First-principles data

crystal & symmetry & case & method & remark & result \\
\hline
InSeO3F & P21/m & (010) surface, 10.2 Å film & r2SCAN+rVV10 & - & electron affinity 3.89 eV \\
K$_{3}$BAs$_{2}$ & C2/c, no. 15 & (110)-oriented surface, 12.6 Å film & r2SCAN & - & surface energy 0.26 J/m2 \\
RhO2 & Pa-3 & (110) surface, 3.4 Å film & r2SCAN & - & density of states within about 0.2 eV of the Fermi level 0.382 states/eV per atom \\
Cu$_{2}$ZrS$_{3}$ & C2/m, no. 12 & (110)-oriented surface, 10.9 Å film & HSE06 & - & surface energy 0.51 J/m2 \\
Y6CSe5 & C2/m & neutral Se interstitial, 36-atom cell & HSE06 & - & density of states within about 0.4 eV of the Fermi level 0.282 states/eV per atom \\
Pb5CdSe6 & C2/m & - & MACE-MPA-0 (machine-learned potential) & - & bulk modulus 43 GPa \\
LaPtNi2Pd2 & Cmmm & - & PBEsol & - & volume 16.4 Å³/atom \\
Li$_{4}$V$_{4}$Os$_{4}$Sn$_{3}$Pb & P-43m, no. 215 & - & PBEsol & - & volume 14.7 Å³/atom \\
Nb$_{8}$Mn & I4/mmm, no. 139 & (100)-oriented surface, 4.8 Å film & HSE06 & - & density of states within about 0.2 eV of the Fermi level 0.858 states/eV per atom \\
layered hexagonal MgMoN$_{2}$ & - & substitutional calcium impurity at the magnesium site (CaMg), 1 in 8 & HSE06 & - & computed widest gap near the Fermi level 1.148 eV; computed gap between filled and empty levels 1.148 eV \\
Ba$_{3}$W$_{2}$O$_{9}$ & R-3m, no. 166 & substitutional strontium impurity at the barium site (SrBa) (site 1 of 2), 1 in 12 & r2SCAN+SOC & - & substitution energy -0.06 eV \\
Sc$_{4}$TiIr$_{5}$ & P4/mmm, no. 123 & (101)-oriented surface, 12.2 Å film & SCAN+rVV10 & doubtful: it includes the strain energy of another functional's geometry & surface energy 2.89 J/m2 \\